We ran PBE on Zr₃N₂ in #167 (shear strain of +2.4% between the [0001] and [11̄00] directions) and found that its mean density of states in a window of roughly ±0.2 eV centred on E_F is 0.427 states/eV per atom, its energy difference ΔE with respect to the unstrained lattice is 3.057 meV atom⁻¹ and its τ_shear is 2.775 GPa.
When Mn₄MgS₆ in #148 ((0001) in-plane biaxial strain of -3.6%) is calculated with PBE, the net magnetic moment μ is 0.02 μB/atom.